Calculated properties

ordered BeSe0.5Te0.5 in I-42d, No. 122 by hybrid DFT (HSE06) => calculated band gap 2.93 eV